At the r2SCAN+rVV10 with HSE06 band edges level, the PtTeSe/Sb2Te2Se vdW heterojunction (remark: this method failed a lab check: barrier for holes) shows a valence band offset E_v(Sb2Te2Se) − E_v(PtTeSe) of 0.302 eV. According to r2SCAN+rVV10, monoclinic LuNbO4(22-1)/cubic HfO2(111) has a W_sep of 2.67 J/m2, a closest atomic contact across the interface of 1.93 angstrom and an interface dipole of -0.348 eV. At the r2SCAN+rVV10 with HSE06 band edges level, a fcc Pt(100)/cubic ScF3(100) Schottky contact (remark: this method failed a lab check: a barrier's change between two metals on one substrate) shows a Schottky barrier height for electrons of 2.59 eV and a Schottky barrier height for holes of 6.20 eV. At the r2SCAN+rVV10 level, hexagonal Pd2Si(0001)/hexagonal Sm(0001) shows a W_sep of 3.64 J/m2, a closest atomic contact across the interface of 2.94 angstrom and a junction contact potential of 1.27 eV. At the r2SCAN+rVV10 with HSE06 band edges level, zinc-blende ZnTe(110)/hexagonal MoSe2(0001) shows a valence band offset E_v(ZnTe) − E_v(MoSe2) of -0.0353 eV and a conduction band offset E_c(ZnTe) − E_c(MoSe2) of 0.597 eV. At the r2SCAN+rVV10 level, fcc Au(110)/monoclinic BiScO3(010) shows a closest atomic contact across the interface of 2.12 angstrom. At the r2SCAN+rVV10 level, CrB-type TaB(001)/cubic GeTe(100) shows a closest atomic contact across the interface of 2.08 angstrom and an interface dipole of -0.763 eV. At the r2SCAN with HSE06 band edges level, Si(110) with a WGe2 overlayer shows a Schottky barrier height for electrons of 0.603 eV and a Schottky barrier height for holes of 0.516 eV. At the r2SCAN+rVV10 level, Pnma ZrGe(001) on P-31m InSiTe3(0001) (remark: this method failed a lab check: work of separation) shows a W_sep of 1.03 J/m2. At the r2SCAN+rVV10 with HSE06 band edges level, cubic KTaO3(110)/cubic BaSnO3(110), coincidence cell 2 shows a valence band offset E_v(KTaO3) − E_v(BaSnO3) of 0.106 eV and a conduction band offset E_c(KTaO3) − E_c(BaSnO3) of 0.952 eV. According to r2SCAN+rVV10, fcc Ag(111)/trigonal BaMg2Sb2(0001) (remark: this method failed a lab check: work of separation) has a W_sep of 1.15 J/m2. At the r2SCAN+rVV10 with HSE06 band edges level, P6422 TaSi2(10-10) on P4/nmm LaCuOS(102) (remark: this method failed a lab check: a barrier's change between two metals on one substrate) shows a Schottky barrier height for electrons of 1.86 eV and a Schottky barrier height for holes of 0.996 eV. According to r2SCAN+rVV10 with HSE06 band edges, a fcc Al(100)/tetragonal SrMoO4(001) Schottky contact (remark: this method failed a lab check: a barrier's change between two metals on one substrate) has a Schottky barrier height for electrons of 0.450 eV and a Schottky barrier height for holes of 4.73 eV. According to r2SCAN+rVV10, rutile CoF2(100)/trigonal CaMg2Bi2(0001) has a W_sep of 0.969 J/m2, a closest atomic contact across the interface of 1.86 angstrom and an interface dipole of 1.03 eV. According to r2SCAN+rVV10, anti-PbCl2-type Cs2S(100)/cubic Sc4C3(100) has a closest atomic contact across the interface of 2.51 angstrom. According to r2SCAN+rVV10, Pnnm RuP2(010) on C2/c Ba2ZnO3(010), fit 3 has a W_sep of 0.489 J/m2, a closest atomic contact across the interface of 3.33 angstrom and an interface dipole of 2.31 eV.